Calculated properties

Compound, Symmetry, Method, Remark, Result
Ta₂MoMn, #225, LDA, -, cell volume per atom 14.8 Å^3/atom
Ag₃TlGa₂Se₆, #12, PET-OMAD-S (machine-learned potential), without LO-TO splitting, highest optical phonon frequency at Γ 182 cm-1